Simulation summary

Crystal	Symmetry	Case	Theory	Remark	Result
Ta5WMo6	Immm	neutral antisite W on the Ta sublattice (site 3 of 3), 24 atoms/cell	PBEsol	-	N(E) within ~0.4 eV of EF 0.557 states/eV per atom
Na4PtO4	I4/m	-	OFR2	doubtful: a missing or small moment may come from starting with too little spin, or none	N(E) within ~0.4 eV of EF 0.755 states/eV per atom
CuAl3	P-3m1	In incorporated on the Al sublattice (site 5 of 7), doped with 8.33% indium	HSE12s	-	N(E) within ~0.4 eV of EF 0.298 states/eV per atom
Pd5Ag2Te	I4mm	neutral Ag monovacancy, 32 atoms/cell	PBEsol	-	N(E) within ~0.4 eV of EF 0.497 states/eV per atom
Ni7PdPt8	Fmmm	two solute atoms near each other	r2SCAN	-	N(E) within ~0.4 eV of EF 1.028 states/eV per atom; spin polarization near the Fermi level -54.77 %; total spin magnetic moment of the cell 19.56 μB; maximum local spin moment 1.003 μB; E_int of the pair (< 0 for attraction) -0.144 eV
RuPtAl2	P4/mmm	Pd substituting for Pt, 1 in 8	r²SCAN+rVV10	-	N(E) within ~0.4 eV of EF 0.169 states/eV per atom
Cs2NbBr2I4	I4/mmm	Fe incorporated on the Nb sublattice, substituted fraction x = 1/4	HSE06	-	N(E) within ~0.4 eV of EF 0.166 states/eV per atom; spin polarization near the Fermi level -22.99 %; total spin magnetic moment of the cell 3.003 μB; maximum local spin moment 4.042 μB
ZrMnPt2	I4/mmm	neutral antisite Pt on the Zr sublattice, 32 atoms/cell	r2SCAN	-	N(E) within ~0.4 eV of EF 0.542 states/eV per atom; spin polarization near the Fermi level -31.61 %; total spin magnetic moment of the cell 34.16 μB; maximum local spin moment 4.191 μB
Cu9GaAl2	P4/mmm	Cd incorporated on the Al sublattice, substituted fraction x = 1/8	PBEsol	-	N(E) within ~0.4 eV of EF 0.289 states/eV per atom
HfCuGaAl	Pmmm	In incorporated on the Ga sublattice, substituted fraction x = 1/8	HSE06	-	N(E) within ~0.4 eV of EF 0.268 states/eV per atom
HfTiSSe3	P3m1	-	r²SCAN+D3(BJ)+SOC	-	N(E) within ~0.4 eV of EF 0.255 states/eV per atom
Mn6Al19Ga	Cm	-	PBEsol	-	N(E) within ~0.4 eV of EF 0.521 states/eV per atom; spin polarization near the Fermi level 8.46 %; maximum local spin moment 0.866 μB
diiron silicide	P-3m1	Os incorporated on the Fe sublattice (next to 8 Fe), substituted fraction x = 1/24	PBEsol	-	N(E) within ~0.4 eV of EF 0.709 states/eV per atom; spin polarization near the Fermi level 23.47 %; total spin magnetic moment of the cell 23.43 μB; maximum local spin moment 2.587 μB
L12 TiPd3	Pm-3m	Pt incorporated on the Pd sublattice, doped with 8.33% platinum	r2SCAN	-	N(E) within ~0.4 eV of EF 0.785 states/eV per atom
cubic perovskite BaMoO3	-	Br incorporated on the O sublattice, substituted fraction x = 1/24	PBEsol	-	N(E) within ~0.4 eV of EF 0.393 states/eV per atom
Ba2InGa7	P-4m2	neutral O interstitial, 30 atoms/cell	BLYP	-	N(E) within ~0.4 eV of EF 0.275 states/eV per atom
SrCa2Ir	Cmcm	-	HSE06	-	N(E) within ~0.4 eV of EF 0.437 states/eV per atom
ScPt6Al	P4/mmm	Ga substituting for Pt (next to 4 Al and 8 Pt), 1 in 24	SOGGA	-	N(E) within ~0.4 eV of EF 0.447 states/eV per atom
Pu2BiSb	P4/mmm	-	HSEsol	-	N(E) within ~0.4 eV of EF 0.656 states/eV per atom; spin polarization near the Fermi level 81.40 %; maximum local spin moment 5.011 μB
SrCaAuZn3	Cm	-	PBEsol	-	N(E) within ~0.4 eV of EF 0.573 states/eV per atom
Ca2ZnGa3Al4	P-4m2	neutral antisite Al on the Ga sublattice (4-fold site), 30 atoms/cell	HISS	-	N(E) within ~0.4 eV of EF 0.188 states/eV per atom
C15 TiCr2	-	-	HSE06	-	N(E) within ~0.4 eV of EF 0.377 states/eV per atom
Ni2AuSn4	R-3m	-	HSE06	-	N(E) within ~0.4 eV of EF 0.288 states/eV per atom
LaCu4Al8	C2/m	Zn incorporated on the Al sublattice (14-fold site), substituted fraction x = 1/16	LDA	-	N(E) within ~0.4 eV of EF 0.281 states/eV per atom